Calculated properties

| Formula | Case | Functional | Remark | ¹⁷O quadrupolar coupling constant C_Q [MHz] | EFG tensor asymmetry |
|---|---|---|---|---|---|
| amorphous InGaZnO4 (cooled at 3 K/ps) | O atom (bonded to 3 In and 1 Ga; 2.78 Å from the defect) at an O vacancy holding two H (charge +2; as one H on metal and a hydroxyl; the missing O was bonded to 3 Ga; nearest metals Ga at 1.6 Å, Ga at 2.1 Å, Ga at 2.7 Å, Ga at 2.9 Å and In at 3.4 Å) | r2SCAN meta-GGA | such values missed their lab check; a learned potential made the glass; includes a lasting rearrangement of the glass | 2.66 | 0.75 |